{"formula": "Ag13Te", "sg": "P-1, triclinic", "xc": "r2SCAN+rVV10", "magnetic moment per atom [μ_B/atom]": 0.00}
{"formula": "Ga3AlO6", "sg": "P2/c", "xc": "HSE", "magnetic moment per atom [μ_B/atom]": 0.00}
{"formula": "La2ThScNi4", "sg": "P21/m", "xc": "r²SCAN", "magnetic moment per atom [μ_B/atom]": 0.00}
{"formula": "La6Ni10Br", "sg": "Cmmm, orthorhombic", "xc": "r²SCAN", "magnetic moment per atom [μ_B/atom]": 0.00}